Computed values

Compound & Symmetry & Theory & Result \\
\hline
cubic CsMn(CN)3 & Fm-3m & r²SCAN & mean Bader atomic volume of cesium 36.6 Å³; mean Bader atomic volume of manganese 7.6 Å³; mean Bader atomic volume of carbon 10.4 Å³; mean Bader atomic volume of nitrogen 17.2 Å³ \\
Sr2Al & C2/m & r²SCAN & mean Bader atomic volume of strontium 35.7 Å³; mean Bader atomic volume of aluminum 54.7 Å³ \\
monoclinic Na3NpSb2Te6 & C2/m & r2SCAN+rVV10 & mean Bader atomic volume of sodium 10.2 Å³; mean Bader atomic volume of neptunium 24.0 Å³; mean Bader atomic volume of antimony 25.0 Å³; mean Bader atomic volume of tellurium 46.0 Å³ \\
monoclinic NaCu3F8 (sodium copper fluoride) & C2/m & r²SCAN & mean Bader atomic volume of sodium 7.9 Å³; mean Bader atomic volume of copper 8.2 Å³; mean Bader atomic volume of fluorine 13.3 Å³ \\
monoclinic Eu5Re2O12 (europium rhenium oxide) & C2/m & r²SCAN & mean Bader atomic volume of europium 16.2 Å³; mean Bader atomic volume of rhenium 9.9 Å³; mean Bader atomic volume of oxygen 14.1 Å³ \\
Ce4TiO4S4 & C2/m & r²SCAN & mean Bader atomic volume of cerium 18.4 Å³; mean Bader atomic volume of titanium 8.8 Å³; mean Bader atomic volume of oxygen 12.0 Å³; mean Bader atomic volume of sulfur 31.2 Å³ \\
orthorhombic RbCoUS3 (rubidium cobalt uranium sulfide) & Cmcm & r²SCAN & mean Bader atomic volume of rubidium 27.8 Å³; mean Bader atomic volume of cobalt 13.4 Å³; mean Bader atomic volume of uranium 19.4 Å³; mean Bader atomic volume of sulfur 30.0 Å³ \\
rhombohedral Na3Bi3PaTe8 (sodium bismuth protactinium telluride) & R-3m & r2SCAN+rVV10 & mean Bader atomic volume of sodium 10.3 Å³; mean Bader atomic volume of bismuth 26.2 Å³; mean Bader atomic volume of protactinium 23.6 Å³; mean Bader atomic volume of tellurium 47.3 Å³ \\